According to PET-OMat-S (machine-learned potential), neutral antisite copper on the aluminum sublattice (Cu_Al) in Al3Cu4 (R-3, #148) (Al-rich case, periodic cell with 28 atoms) has a defect formation enthalpy ΔH_f of 0.28 eV.
At the r2SCAN level, neutral antisite gold on the indium sublattice (Au_In) (11-fold site) in In6Au4Ba (P-6m2, #187) (33-site supercell, all Δμ = 0 relative to the elemental phases) (remark: doubtful) shows a defect formation enthalpy ΔH_f of 0.13 eV.